First-principles data

LC-ωPBE-D3(BJ)/SMD//B3LYP-D4 run on Si–Si bond-breaking reaction in H2O solution between the OH⁻ anion and an edge SiH(OH)-Si unit of the H-saturated Si10 cage representing a silicon (100) facet, 3 additional explicit waters, etchant concentration 1 mol/L, direct mechanism with no adduct formation, alternative to the lowest-energy path located (remark: this method missed its lab check) finished: Gibbs free energy barrier at 25 °C (largest rise from the reactants or any preceding minimum) = 68.0 kJ mol⁻¹